Calculated properties

Q: What does r²SCAN give for cubic CrRu2Sn [Fm-3m] (remark: not the ground state)?
A: The cell volume per atom is 15 Å^3/atom.

Task: estimate the MACE-MPA-0 (machine-learned potential) result for tetragonal BaSrMg2Co2Ga4 [P4/mmm].
Answer: cell volume per atom 22 Å^3/atom

Task: estimate the r2SCAN+D4 result for orthorhombic SrAu2SiSe4 [I222].
Answer: cell volume per atom 26 Å^3/atom

Task: estimate the PET-OMat-S (machine-learned potential) result for orthorhombic Nb3MoRu [Cmcm].
Answer: cell volume per atom 17 Å^3/atom

Task: estimate the PBEsol result for rhombohedral tin sesquiselenide [R-3c].
Answer: cell volume per atom 27 Å^3/atom

Task: estimate the PET-OMat-S (machine-learned potential) result for Ni18Al4GaSi [I4/mmm].
Answer: cell volume per atom 11 Å^3/atom

Task: estimate the vdW-DF2 result for hexagonal SrMgAl4 [P6/mmm].
Answer: cell volume per atom 24 Å^3/atom

Q: What does PBEsol give for Mn2Fe2Co3 [Imm2] (remark: doubtful)?
A: The cell volume per atom is 10 Å^3/atom.

Task: estimate the PET-OMat-S (machine-learned potential) result for monoclinic CaLa3Rh4Sn8 [Cm].
Answer: cell volume per atom 24 Å^3/atom

Q: What does r²SCAN give for orthorhombic KScRu2O6 [Imm2]?
A: The cell volume per atom is 11 Å^3/atom.

Q: What does MACE-MPA-0 (machine-learned potential) give for Fe2Rh3Au3Al4 [I4/mmm] (remark: doubtful: it relaxed to a cell whose proportions differ from the given one's by over 8%)?
A: The cell volume per atom is 15 Å^3/atom.

Q: What does PET-OMat-S+D3(BJ) (machine-learned potential) give for orthorhombic Ba5Sb4 [Cmce]?
A: The cell volume per atom is 40 Å^3/atom.